[r²SCAN] titanium nickel antimonide Ti4NiSb2 in I4/mcm: density ρ = 6.33 g cm⁻³, formation energy ΔE_cp relative to the most competing phases = 41 meV per atom, cohesive energy per atom = 4.59 eV/atom, density of states at the Fermi level = 0.51 per eV per atom
[r²SCAN] cadmium indium aluminum oxide CdInAlO4 in Imma: density ρ = 6.25 g cm⁻³, formation energy ΔE_cp relative to the most competing phases = 48 meV per atom, cohesive energy per atom = 4.79 eV/atom
[r²SCAN+U] LaSc7Cr8Te8O48 in P-1: density ρ = 5.35 g cm⁻³, formation energy ΔE_cp relative to the most competing phases = 33 meV per atom
[GGA-PBEsol] BiCd24Be7Se32 in P-43m: density ρ = 5.59 g cm⁻³, formation energy ΔE_cp relative to the most competing phases = 59 meV per atom, density of states at the Fermi level = 0.10 per eV per atom
[r²SCAN] Cs3BAs2 in C2/c: density ρ = 4.26 g cm⁻³, cohesive energy per atom = 2.55 eV/atom; vs expt.: Cs3BAs2 (monoclinic): density 3.929 g/cm³ (single crystal, X-ray density)
[r²SCAN] osmium boride Os2B3 in P63/mmc: density ρ = 14.35 g cm⁻³, formation energy ΔE_cp relative to the most competing phases = -9 meV per atom, cohesive energy per atom = 7.24 eV/atom, density of states at the Fermi level = 0.16 per eV per atom; vs expt.: density 14.48 g/cm³ (hexagonal, theoretical density)
[r²SCAN+rVV10] Li5Hg2Sn in I4/mmm: density ρ = 6.56 g cm⁻³, formation energy ΔE_cp relative to the most competing phases = 4 meV per atom, cohesive energy per atom = 2.03 eV/atom, density of states at the Fermi level = 0.22 per eV per atom
[GGA-PBEsol] LaGa2 in P6/mmm: density ρ = 6.67 g cm⁻³, formation energy ΔE_cp relative to the most competing phases = -56 meV per atom, density of states at the Fermi level = 0.53 per eV per atom